Simulation summary

formula & space group & system & functional & remark & result \\
\hline
Ga$_{6}$N$_{3}$P$_{2}$As & C222 & substitutional mercury impurity at the gallium site (Hg$_{Ga}$) (site 2 of 2), 8.33% Hg doping & MVS & - & total magnetic moment per cell 0.926 Bohr magnetons; maximum local spin moment 0.123 Bohr magnetons \\
MnGeN2 & Pna21 & Al substituting for Ge, 1 in 8 & SOGGA11 & doubtful & total magnetic moment per cell 0.001 Bohr magnetons; maximum local spin moment 3.965 Bohr magnetons \\
WO$_{3}$ & P-42$_{1}$m & substitutional zinc impurity at the tungsten site (Zn$_{W}$), 1 in every 8 substituted & DFT-r2SCAN & - & total magnetic moment per cell 2.008 Bohr magnetons; maximum local spin moment 1.181 Bohr magnetons \\
ferroelectric orthorhombic HfO$_{2}$ & - & substitutional magnesium impurity at the hafnium site (Mg$_{Hf}$), 1 in every 8 substituted & WC & - & total magnetic moment per cell 2 Bohr magnetons; maximum local spin moment 0.344 Bohr magnetons \\
Ca$_{2}$NiTe$_{4}$O$_{10}$Cl$_{2}$ & P-1 & substitutional bismuth impurity at the tellurium site (Bi$_{Te}$) (4-fold site), 1 in every 8 substituted & TM & - & total magnetic moment per cell 3 Bohr magnetons; maximum local spin moment 1.573 Bohr magnetons \\
Hf$_{2}$Mn$_{3}$Ga & R-3m & neutral manganese on the gallium site (Mn$_{Ga}$), cell size N$_{atoms}$ = 24 & DFT (LDA) & doubtful & total magnetic moment per cell 0.020 Bohr magnetons \\
MgZn6S7 & R3m & As substituting for S (site 7 of 7), 1 in 21 & DFT (LDA) & doubtful: the moment doesn't fit the electron count, so bands are partly filled on this k-mesh & total magnetic moment per cell 0.878 Bohr magnetons; maximum local spin moment 0.489 Bohr magnetons \\
BaHfS3 & Cmmm & Bi substituting for Hf, 1 in 6 & rMS-RPBEl & - & total magnetic moment per cell 0.999 Bohr magnetons; maximum local spin moment 0.124 Bohr magnetons \\